Simulation summary

## trigonal In2B2PSb3 (P3m1)
DFT (PBEsol) results
calculated density: 5.768 g/cm³
average nearest-neighbor distance ⟨dNN⟩: 2.314 Å
cell parameter a: 3.953 Å
cell length c: 13.78 Å
average nearest-neighbor distance at the 4-coordinate B site: 2.324 Å